First-principles data

crystal  space group  system  theory  result
orthorhombic Hf₂Mn₂N  Cmmm  same cell size and shape as Hf₂Ti₂N  DFT (PBEsol)  magnetic moment 1.0 μB per atom
V3Cr3Ge2  Pmm2  -  SOGGA  density of states within about 0.2 eV of the Fermi level 0.481 states/eV per atom